Calculated properties

crystal	symmetry	functional	energy relative to the Fd-3m structure [meV/atom]
magnesium aluminum oxide MgAl2O4	Imma, no. 74	PET-OMAD-S (machine-learned potential)	48.67
Mg2SnO4	Pbam	DFT (r2SCAN)	8.18